compound & space group & system & method & remark & formation enthalpy [eV] \\
\hline
FeO6RuSr2 & #12 & neutral V_Ru defect, 40-atom supercell, referenced to the pure elements & GAM & doubtful: it includes the strain energy of another functional's geometry & 4.3 \\